{"formula": "Ag3AsS4", "sg": "Pmn21", "case": "S-on-As antisite (S_As)", "xc": "r2SCAN with HSE06 band edges", "number of unpaired electrons per defect of charge +1": 0.00, "number of unpaired electrons per defect of charge 0": 1, "number of unpaired electrons per defect of charge -1": 0.00}
{"formula": "calcite-type ScBO3", "case": "Mg substituting for Sc (Mg_Sc)", "xc": "r2SCAN with HSE06 band edges", "remark": "further charges may be stable", "number of unpaired electrons per defect of charge 0": 1, "number of unpaired electrons per defect of charge -1": 0.00}
{"formula": "B-Nb2O5", "sg": "C2/c", "case": "Cl on O's site, site 8f at 0.11 0.45 0.97", "xc": "r2SCAN with HSE06 band edges", "remark": "further charges may be stable", "number of unpaired electrons per defect of charge +1": 0.00, "number of unpaired electrons per defect of charge 0": 1}
{"formula": "V2O3(SeO4)2", "sg": "C2/c", "case": "Cl on O's site, site 8f at 0.15 0.12 0.91", "xc": "r2SCAN with HSE06 band edges", "number of unpaired electrons per defect of charge +1": 0.00, "number of unpaired electrons per defect of charge 0": 1, "number of unpaired electrons per defect of charge -1": 0.00}
{"formula": "double perovskite TaScBa2O6", "sg": "Fm-3m", "case": "Sc-on-Ta antisite (Sc_Ta)", "xc": "r2SCAN with HSE06 band edges", "remark": "further charges may be stable", "number of unpaired electrons per defect of charge 0": 0.00, "number of unpaired electrons per defect of charge -1": 1, "number of unpaired electrons per defect of charge -2": 0.00}
{"formula": "BeZn3Te4", "sg": "I-42m", "case": "Zn vacancy (V_Zn), Wyckoff site 2a, x = 0, y = 0, z = 0", "xc": "r2SCAN+rVV10 with HSE06 band edges", "number of unpaired electrons per defect of charge -1": 1, "number of unpaired electrons per defect of charge -2": 0.00}
{"formula": "anosovite-type Ta3N5", "case": "W substituting for Ta (W_Ta), Wyckoff site 8f, x = 0, y = 0.13, z = 0.56", "xc": "r2SCAN with HSE06 band edges", "number of unpaired electrons per defect of charge +1": 0.00, "number of unpaired electrons per defect of charge 0": 1}
{"formula": "zincblende GeSi", "sg": "F-43m", "case": "Cr substituting for Si (Cr_Si)", "xc": "r2SCAN with HSE06 band edges", "remark": "further charges may be stable", "number of unpaired electrons per defect of charge 0": 2, "number of unpaired electrons per defect of charge -1": 3}
{"formula": "TiCuPSe5", "sg": "P-1", "case": "H in an interstitial position (H_i)", "xc": "r2SCAN+rVV10 with HSE06 band edges", "number of unpaired electrons per defect of charge +1": 0.00, "number of unpaired electrons per defect of charge 0": 1, "number of unpaired electrons per defect of charge -1": 0.00}
{"formula": "La5O2NS4", "sg": "C2/m", "case": "C substituting for N (C_N)", "xc": "r2SCAN with HSE06 band edges", "remark": "further charges may be stable", "number of unpaired electrons per defect of charge +3": 0.00, "number of unpaired electrons per defect of charge +2": 1, "number of unpaired electrons per defect of charge +1": 0.00, "number of unpaired electrons per defect of charge -1": 0.00}
{"formula": "W2BaTeO9", "sg": "P21", "case": "La substituting for Ba (La_Ba)", "xc": "r2SCAN with HSE06 band edges", "remark": "further charges may be stable", "number of unpaired electrons per defect of charge +1": 0.00, "number of unpaired electrons per defect of charge 0": 1}
{"formula": "Ca3Al2Si3O12", "sg": "Ia-3d", "case": "P on Si's site", "xc": "r2SCAN with HSE06 band edges", "number of unpaired electrons per defect of charge +1": 0.00, "number of unpaired electrons per defect of charge 0": 1, "number of unpaired electrons per defect of charge -1": 0.00}
{"formula": "KMgP3O9", "sg": "P-6c2", "case": "K vacancy", "xc": "r2SCAN with HSE06 band edges", "remark": "further charges may be stable", "number of unpaired electrons per defect of charge 0": 1, "number of unpaired electrons per defect of charge -1": 0.00}
{"formula": "AlN", "sg": "F-43m", "case": "Ti substituting for Al (Ti_Al)", "xc": "r2SCAN with HSE06 band edges", "remark": "further charges may be stable", "number of unpaired electrons per defect of charge +1": 0.00, "number of unpaired electrons per defect of charge 0": 1}
{"formula": "Cd3MgS4", "sg": "P-43m", "case": "vanadium substituting for Mg", "xc": "r2SCAN+rVV10 with HSE06 band edges", "number of unpaired electrons per defect of charge +2": 1, "number of unpaired electrons per defect of charge +1": 2, "number of unpaired electrons per defect of charge 0": 3}
{"formula": "BaB2Se6", "sg": "Cmce", "case": "F substituting for Se (F_Se), 16g site at (0.21, 0.19, 0.59)", "xc": "r2SCAN with HSE06 band edges", "number of unpaired electrons per defect of charge +1": 0.00, "number of unpaired electrons per defect of charge 0": 1, "number of unpaired electrons per defect of charge -1": 0.00}